Within DD-RSH-CAM + a hydrogenic model with r2SCAN's band mass, a Ta_Pb center in rock-salt PbSe (remark: spin-orbit coupling matters here, and is left out; less sure for a partly filled d or f shell; this method missed its lab check) is found to have a (+3/+2) level relative to the valence band maximum of 0.54 eV, a (+3/+2) level's depth below the conduction band minimum of 0.00 eV, a (+2/+1) level relative to the valence band maximum of 0.54 eV, a (+2/+1) level's depth below the conduction band minimum of 0.00 eV, a (+1/0) level relative to the valence band maximum of 0.54 eV and a (+1/0) level's depth below the conduction band minimum of 0.00 eV.

A Li_i center in hexagonal CdSe was studied in HSE06 + a hydrogenic model with r2SCAN's band mass (remark: a lower state may be missing; spin-orbit coupling matters here, and is left out; this method missed its lab check), where its (+1/0) level relative to the valence band maximum equals 1.57 eV and its (+1/0) level's depth below the conduction band minimum equals 0.02 eV.

Within HSE06, V_O–Si_Al in rhombohedral AlLaO3 (most favourable atomic arrangement for each defect charge) (remark: the pair may not be bound; not checked against measurements) is found to have a (+3/+2) level relative to the valence band maximum of 3.52 eV.

Within DD-RSH-CAM + a hydrogenic model with r2SCAN's band mass, a Br_S center in wurtzite CdS in P63mc (remark: this method missed its lab check) is found to have a (+1/0) level relative to the valence band maximum of 2.78 eV and a (+1/0) level's depth below the conduction band minimum of 0.03 eV. Measurements on CdS (P63mc) find a defect level below the conduction band of 32.5 meV (for Br, donor, S site) and a defect level below the conduction band of 0.03 eV (for Br, donor, on S site).

S on F's site in alpha-AlF3 in R-3c was studied in DD-RSH-CAM (remark: an unsure finite-size correction; the carriers may be the host's own; a charge may not be stable; the host's gap may be too wide; this method missed its lab check), where its (+5/+3) level relative to the valence band maximum equals 4.23 eV and its (+5/+3) level's depth below the conduction band minimum equals 11.30 eV.

A Mo_C center in Si2CN4 in Aea2 was studied in HSE06 (remark: less sure for a partly filled d or f shell; the host's gap may be too narrow), where its (−1/−2) level relative to the valence band maximum equals 4.28 eV and its (−1/−2) level's depth below the conduction band minimum equals 1.50 eV.

A Rh_In center in InP (M_tot = 2 μ_B at q = 0, M_tot = 3 μ_B at q = -1) was studied in HISS (remark: the spin is unsure; this method missed its lab check), where its (0/−1) level relative to the valence band maximum equals 0.75 eV and its (0/−1) level's depth below the conduction band minimum equals 0.98 eV. Experiment gives InP (F-43m) a defect level above the valence band of 0.73 eV (for Rh, single acceptor, substitutional on cation site, hole trap, approximate, deep level transient spectroscopy).

V_C–S_C in 4H-SiC (at the h site of C and the k site of C, spin moment 1 μB in charge state +3 and 0 μB in charge state +2) was studied in DD-r2SCAN (remark: the pair isn't bound at some charges), where its (+3/+2) level relative to the valence band maximum equals 0.77 eV and its (+3/+2) level's depth below the conduction band minimum equals 2.73 eV.